First-principles data

According to rev-vdW-DF2, BH$_{3}$ on the (0001) surface of ruthenium precovered with 11.8 fluorine atoms per nm² (surface cell area 1.02 nm²) has a d$_{min}$(B–Ru), adsorbate B to surface Ru of 2.17 Å, a d$_{min}$(H–Ru), adsorbate H to surface Ru of 1.86 Å and a longest B–H bond in the adsorbed species of 1.30 Å.